DFT results

| Compound | Symmetry | System | Theory | Remark | Result |
|---|---|---|---|---|---|
| gallium arsenide | F4̄3m | Al substituting for Ga at the (111) coherent twin boundary, a rotation twin, charge 0, relative to its site in the bulk | PBEsol on rescaled r2SCAN geometries (VASP) | not checked against measurements | segregation energy E_seg (negative if favourable) in locally hexagonal stacking, 1.2 Å from the fault centre on the anion-face side -0.002 eV; E_site at d = 2.0 Å from the fault center (cation-face side, cubic layer) -0.010 eV |
| SiC | P63mc | Sb on Si's site at the double Shockley stacking fault (6,2) on (0001), 4H polytype, Zhdanov numbers counted towards the Si face, charge +1, relative to its hexagonal site in the bulk on the polar fault's lower-energy side | HSE06 on r2SCAN geometries (VASP) | not checked against measurements; uncertain by about 0.01 eV from the potential step across the fault | segregation energy E_seg (negative if favorable) in locally cubic stacking, 0.9 Å from the fault center on the anion-face side 0.117 eV; E_site at d = 1.6 Å from the fault center (cation-face side, cubic layer) 0.184 eV; segregation energy E_seg (negative if favorable) in locally cubic stacking, 3.5 Å from the fault center on the anion-face side 0.048 eV |
| gallium phosphide | F4̄3m | substitutional Al on the Ga sublattice at an anti-phase boundary on (110), after sliding sideways from the ideal structure, charge 0, relative to its site in the bulk | r2SCAN (VASP) | not checked against measurements | E_seg (0.9 Å from the fault midplane, coordinated by 3 P + 1 Ga) 0.329 eV; E_seg (2.9 Å from the fault midplane, coordinated by 4 P) 0.012 eV; E_seg (4.9 Å from the fault midplane, coordinated by 4 P) 0.003 eV; E_seg (6.8 Å from the fault midplane, coordinated by 4 P) 0.000 eV |
| germanium | Fd3̄m | Ar interstitial at the (111) intrinsic stacking fault, charge 0, relative to its lowest site in the bulk | r2SCAN (VASP) | not checked against measurements | E_seg (1.6 Å from the fault midplane, coordinated by 6 Ge) -1.436 eV; E_seg (4.5 Å from the fault midplane, coordinated by 4 Ge) 0.005 eV; E_seg (11.1 Å from the fault midplane, coordinated by 4 Ge) 0.001 eV |
| aluminum | Fm3̄m | H interstitial at the (111) intrinsic stacking fault, relative to its lowest site in the bulk | PBEsol on rescaled r2SCAN geometries (VASP) | not checked against measurements | E_seg (1.9 Å from the fault midplane, coordinated by 3 Al) -0.059 eV; E_seg (4.1 Å from the fault midplane, coordinated by 4 Al) -0.031 eV |
| silicon | Fd3̄m | Bi substituting for Si at the (111) coherent twin boundary, charge +1, relative to its site in the bulk | r2SCAN (VASP) | not checked against measurements | site energy at 1.2 Å from the fault center (hexagonal stacking) -0.074 eV; E_site at d = 2.0 Å from the fault center (cubic layer) -0.001 eV; E_site at d = 4.3 Å from the fault center (cubic layer) 0.007 eV; E_site at d = 5.1 Å from the fault center (cubic layer) -0.002 eV; E_site at d = 7.5 Å from the fault center (cubic layer) 0.000 eV |